HSE06 ΔSCF on r2SCAN geometries gives an O atom (neighbours In at 2.10 Å (which has 5 O), In at 2.17 Å (5 O), In at 2.26 Å (6 O), In at 2.35 Å (6 O); 2.31 Å from the defect) at an O vacancy (charge +2; the missing O was bonded to 2 In and 2 Ga; nearest metals In at 2.3 Å, Ga at 2.5 Å, In at 2.6 Å, Ga at 3.0 Å and Ga at 3.3 Å) in a-InGaZnO₄ at a low density of 5.53 g/cm³ (remark: not checked against measurements; a learned potential made the glass; without the cell's charged background, about 0.2 eV higher per unit of positive charge) an O 1s BE shift vs. mean O BE of the defect-free film of 0.35 eV.
r2SCAN ΔSCF on HSE06 geometries gives an O atom (bonded to 4 Y at 2.26 to 2.38 Å; 5.4 Å into the amorphous Y2O3 from the interface) in a stack of amorphous Y2O3 on amorphous SiO2 (remark: atoms' shifts narrowly missed their lab check; one small model of the interface) a ΔBE(O 1s) vs. the amorphous Y₂O₃ interior mean of 0.07 eV.
HSE06 ΔSCF on r2SCAN geometries predicts that a Si-on-In substitution paired with the In vacancy in bixbyite indium sesquioxide (charge -2, on the In site with 6 O at 2.18 Å and the In site with 6 O at 2.13 to 2.23 Å, atom: O with 1 Si at 1.63 Å and 2 In at 2.13 to 2.41 Å, 1.6 Å from the defect) (remark: such values missed their lab check) has an O 1s binding energy shift with respect to the pristine bulk of -0.25 eV.
r2SCAN ΔSCF gives an O atom (neighbours Ga at 1.88 Å (which has 4 O), Zn at 1.98 Å (4 O), Zn at 2.12 Å (3 O), In at 2.29 Å (6 O); 2.55 Å from the defect) at an O vacancy holding two H (charge 0; as two H on metals; the missing O was bonded to 1 In, 1 Ga and 2 Zn; nearest metals Ga at 1.9 Å, Zn at 2.1 Å, Zn at 2.1 Å, In at 2.4 Å and Zn at 3.3 Å) in amorphous indium gallium zinc oxide with an atomic ratio of In:Ga:Zn = 2:1:3 (remark: not checked against measurements; a learned potential made the glass) an O 1s BE shift vs. mean O BE of the defect-free film of 0.36 eV.